First-principles data

Task: estimate the r2SCAN result for a Zn atom (bonded to 5 O; to 4 O without the defect; 3.70 Å from the defect) at an O vacancy holding one H (charge -1; as H on metal; the missing O was bonded to 1 Ga and 2 Zn; nearest metals Zn at 1.6 Å, Ga at 1.7 Å, Zn at 2.1 Å, Zn at 3.2 Å and Ga at 3.3 Å) in amorphous multicomponent oxide with In, Ga and Zn cations in a mole ratio of 1:1:2 (remark: not checked against measurements; a learned potential made the glass; it may ionize in a larger cell; metals trap two of the electrons, and in HSE06 such forms are almost never as stable as charge +1; without the cell's charged background, about 0.2 eV higher per unit of positive charge; with the core hole its sign may differ).
Answer: Zn 1s XPS binding energy shift (initial-state approximation) referenced to the mean of all Zn sites in the defect-free film -0.37 eV and initial-state ΔBE(Zn 1s) vs. the same atom without the defect -0.10 eV

Q: What does r2SCAN give for a Zn atom (with a share of the trapped electrons; neighbours O at 1.90, 1.97 and 2.03 Å; nearest metal Ga at 2.46 Å; 1.51 Å from the defect) at an O vacancy (charge 0; the missing O was bonded to 2 Ga and 1 Zn; nearest metals Zn at 1.5 Å, Ga at 1.6 Å, Ga at 1.8 Å, Ga at 3.1 Å and Ga at 3.3 Å) in amorphous gallium zinc oxide with an atomic Ga:Zn ratio of 2:1 (remark: not checked against measurements; a learned potential made the glass; with the core hole its sign may differ)?
A: The Zn 1s XPS binding energy shift (initial-state approximation) referenced to the mean of all Zn sites in the defect-free film is 0.70 eV and the initial-state ΔBE(Zn 1s) vs. the same atom without the defect is 0.78 eV.

Task: estimate the r2SCAN result for a Zn atom (bonded to 4 O; 3.95 Å from the defect) at an O vacancy holding one H (charge +1; as H on metal; the missing O was bonded to 2 In and 2 Zn; nearest metals Zn at 2.0 Å, Zn at 2.0 Å, In at 2.2 Å, In at 2.9 Å and Zn at 3.2 Å) in amorphous indium zinc oxide with an atomic In:Zn ratio of 1:5 (remark: not checked against measurements; a learned potential made the glass; without the cell's charged background, about 0.2 eV higher per unit of positive charge; with the core hole its sign may differ).
Answer: Zn 1s XPS binding energy shift (initial-state approximation) referenced to the mean of all Zn sites in the defect-free film 0.16 eV and initial-state ΔBE(Zn 1s) vs. the same atom without the defect -0.02 eV

Q: What does r2SCAN give for a Zn atom (bonded to 4 O; 3.21 Å from the defect) at interstitial H (charge -1; as a hydroxyl; nearest metals Zn at 2.6 Å, In at 2.7 Å, Ga at 2.8 Å, Zn at 2.8 Å and In at 2.8 Å) in amorphous multicomponent oxide with In, Ga and Zn cations in a mole ratio of 5:1:6 (remark: not checked against measurements; a learned potential made the glass; it may ionize in a larger cell; metals trap two of the electrons, and in HSE06 such forms are almost never as stable as charge +1; without the cell's charged background, about 0.2 eV higher per unit of positive charge; with the core hole its sign may differ)?
A: The Zn 1s XPS binding energy shift (initial-state approximation) referenced to the mean of all Zn sites in the defect-free film is 0.36 eV and the initial-state ΔBE(Zn 1s) vs. the same atom without the defect is 0.09 eV.